DFT results

When the (102) surface of Ca2BeH2F4 (space group I-42m, No. 121) is calculated with r2SCAN+rVV10, the valence band maximum below the vacuum level is 5.70 eV.
When the (010) surface of CsPbF3 (cesium lead fluoride) (space group Ima2, No. 46) is calculated with r2SCAN+rVV10, the valence band maximum below the vacuum level is 6.68 eV.